Ca2Au3Al4Ge2 (Cmmm) | DFT (r2SCAN) | states at the Fermi level per eV per atom of its element (Ca 3d) 0.30 | states at the Fermi level per eV per atom of its element (Au 5d) 0.062 | states at the Fermi level per eV per atom of its element (Al 3p) 0.31 | states at the Fermi level per eV per atom of its element (Ge 4s) 0.043 | states at the Fermi level per eV per atom of its element (Ge 4p) 0.29
rhombohedral Nb₃Fe₈Ga (R3m, #160) | DFT (r2SCAN) | formation energy -0.05 eV per atom
Nb2Pd3Pt4 (C2/m) | DFT (r2SCAN) | mean Bader basin volume (Nb) 12.1 Å³ | mean Bader basin volume (Pd) 15.0 Å³ | mean Bader basin volume (Pt) 17.5 Å³
tetragonal MnAg₃Au₄ (I4/mmm, #139) | DFT (r2SCAN) | permittivity at 633 nm (ε1) -13 | permittivity at 633 nm (ε2) 7.7
triclinic ZnGa₂Te₃Se (P1, #1) | r2SCAN+rVV10 | gap slope with pressure 6.4 meV/GPa | calculated gap slope with log volume -0.25 eV | calculated least direct gap slope with log volume -2.56 eV | hydrostatic bulk modulus 39.0 GPa
tetragonal titanium disulphide (I4/m, #87) | DFT (r2SCAN) (remark: elastically unstable) | density 2.75 g/cm³; vs measured: TiS2 (P-3m1): density = 3.21 g/cm³ (polycrystal)
rhombohedral Ba₇Fe₅Ge₂O₂₀ (R3̄m, #166) | hybrid DFT (HSE06) | calculated gap of one spin 2.75 eV
monoclinic VBrCl₃ (P2₁/m, #11) | r2SCAN+U+rVV10 | electrons per atom (filled shells, V 3d) 3.5 | band centre from the valence band top (filled shells, V 3d) -3.23 eV | electrons per atom (filled shells, Br 4p) 5.2 | band centre from the valence band top (filled shells, Br 4p) -2.48 eV | electrons per atom (filled shells, Cl 3p) 5.3 | band centre from the valence band top (filled shells, Cl 3p) -3.17 eV
hexagonal ThNi₂Al₃ (P6/mmm, #191) | DFT (r2SCAN) | mean Bader basin volume (Th) 22.4 Å³ | mean Bader basin volume (Ni) 20.0 Å³ | mean Bader basin volume (Al) 12.0 Å³
monoclinic C₃H₉Cl₄SSb (C2/c, #15) | r2SCAN+rVV10 | elastic constant (C46) -0.9 GPa
Fe4CoGe2 (R-3m) | DFT (r2SCAN) | states at the Fermi level per eV per atom of its element (Fe 3d) 0.49 | states at the Fermi level per eV per atom of its element (Co 3d) 0.93 | states at the Fermi level per eV per atom of its element (Ge 4s) 0.044 | states at the Fermi level per eV per atom of its element (Ge 4p) 0.22
monoclinic gadolinium zirconate (P2₁/c, #14) | r2SCAN shifted to the HSE06 gap | refractive index at long wavelengths 2.03 | electronic permittivity 4.12 | refractive index at 589 nm 2.07 | birefringence at long wavelengths 0.032 | birefringence at 589 nm 0.034 | Abbe number 40